Simulation summary

In4AlP4Sb (space group R3m) (+1% uniaxial strain along [0001], other dimensions held) was studied in mBEEF, where its elastic strain energy equals 0.904 meV per atom and its uniaxial stress (tension positive) equals 1.241 GPa.
Cs2PtBi2 (space group Cmcm) was studied in r²SCAN, where its ΔE_f equals -0.49 eV/atom.